| compound | case | theory | remark | ion-clamped dielectric constant in the a direction | b-axis optical permittivity | clamped-ion dielectric constant in the c direction |
|---|---|---|---|---|---|---|
| perovskite-type BaTiO3 in which tin replaces 7 of the titanium atoms in 8 formula units | one quasi-random cell, stress-free, space group Pm-3m, pseudocubic axes a ≤ b ≤ c | LDA | the same calculation in PBEsol on the r2SCAN+rVV10 structure missed its lab check | 4.85 | 4.85 | 4.85 |
| (Sc, Nb) co-doped SrTiO3 perovskite (1 Sc and 1 Nb on Ti sites per 4 f.u.) | lowest-energy config. found, stress = 0, SG P1, pseudocubic a ≤ b ≤ c | PBEsol on r²SCAN+rVV10 geometries | this method missed its lab check | 5.49 | 5.49 | 5.59 |
| SrZrO3 crystallized in a perovskite lattice | (110)-oriented film under -2% biaxial strain, Pnma phase, pseudocubic axes with a ≤ b | LDA | the same calculation in PBEsol on the r2SCAN+rVV10 structure missed its lab check | 4.68 | 4.68 | 4.64 |
| Ruddlesden-Popper phase Ba3Ti2O7 | (001) film at 0% biaxial strain, space group Fmm2, the ideal Ruddlesden-Popper cell's axes a ≤ b | PBEsol on r²SCAN+rVV10 geometries | this method missed its lab check | 5.49 | 5.49 | 5.40 |
| perovskite-phase SrTiO3 with La occupying 1 of the Sr sites and Ga occupying 1 of the Ti sites in 8 formula units | single stress-free SQS cell, P1, axes apc ≤ bpc ≤ cpc | LDA | the same calculation in PBEsol on the r2SCAN+rVV10 structure missed its lab check | 5.97 | 6.00 | 6.05 |
| rutile TiO2 with 4 Ti replaced by In and 2 oxygen vacancies in a supercell of 8 formula units | lowest arrangement found, stress-free, space group Imma, the ideal rutile cell's axes a ≤ b | GGA-PBEsol | the same calculation in PBEsol on the r2SCAN+rVV10 structure missed its lab check; the rutile cell is probably only metastable | 4.64 | 4.64 | 5.34 |
| (Al, Li) co-doped rutile TiO2 (1 Ti-site Al and 1 interstitial Li in 16 f.u.) | lowest-energy config. found, stress = 0, SG Cm, ideal rutile axes, a ≤ b | GGA-PBEsol | the same calculation in PBEsol on the r2SCAN+rVV10 structure missed its lab check; the rutile cell can't hold a distortion that may lower it | 6.51 | 6.51 | 7.95 |
| perovskite SrTiO3 with 3 Y for Sr and 3 Al for Ti in 8 formula units | one quasi-random cell, stress-free, space group P1, pseudocubic axes a ≤ b ≤ c | PBEsol on r²SCAN+rVV10 geometries | this method missed its lab check | 5.41 | 5.41 | 5.33 |
| LaLuO3 crystallized in a perovskite lattice | film orientation: (001), biaxial strain: +1%, SG: P21/m, axes: pseudocubic, a ≤ b | GGA-PBEsol | the same calculation in PBEsol on the r2SCAN+rVV10 structure missed its lab check | 4.71 | 4.49 | 4.69 |
| perovskite SrTiO3 with 3 Ba for Sr in 4 formula units | lowest arrangement found, (110) film clamped to the lattice of SrRuO3, space group Pmm2, pseudocubic axes a ≤ b | GGA-PBEsol | the same calculation in PBEsol on the r2SCAN+rVV10 structure missed its lab check; for one orientation of the dopants | 6.06 | 6.06 | 6.41 |
| (Gd, F) co-doped rutile TiO2 with 1 Gd replacing Ti and 1 F replacing O in 8 formula units | space group P1, lowest-energy configuration sampled, fully relaxed at zero pressure, a ≤ b in the parent rutile frame | r²SCAN+rVV10 | not checked against measurements; from finite fields, so perhaps 2-3% low | 5.31 | 5.32 | 6.11 |
| SrTiO3 crystallized in a perovskite lattice | fully strained (001)-oriented film on LaNiO3, I4cm symmetry, pseudocubic axes a ≤ b | GGA-PBEsol | the same calculation in PBEsol on the r2SCAN+rVV10 structure missed its lab check | 6.20 | 6.20 | 5.63 |
| perovskite-type BaTiO3 in which tin replaces 3 of the titanium atoms in 8 formula units | Cm (No. 8), single SQS cell at zero stress, a ≤ b ≤ c in the pseudocubic setting | PBEsol on r²SCAN+rVV10 geometries | this method missed its lab check | 5.35 | 5.30 | 5.30 |
| BaTiO3 (perovskite, 8 f.u.) with Ga-for-Ti substitution (×2) and O vacancy (×1) | lowest-energy configuration found, zero stress, space group P4mm, pseudocubic axes with a ≤ b ≤ c | GGA-PBEsol | the same calculation in PBEsol on the r2SCAN+rVV10 structure missed its lab check | 5.88 | 5.88 | 5.29 |
| SrTiO3/SrZrO3 superlattice (perovskite structure, (111) orientation) | layers 3 and 1 cation planes thick, unstressed P-1 cell, pseudo-cubic axes ordered a ≤ b ≤ c | GGA-PBEsol | the same calculation in PBEsol on the r2SCAN+rVV10 structure missed its lab check | 5.82 | 5.78 | 5.82 |
| perovskite SrTiO3 with 2 Sc for Ti and 1 O vacancy in 4 formula units | lowest arrangement found, stress-free, space group Cm, pseudocubic axes a ≤ b ≤ c | LDA | the same calculation in PBEsol on the r2SCAN+rVV10 structure missed its lab check | 4.82 | 4.88 | 4.62 |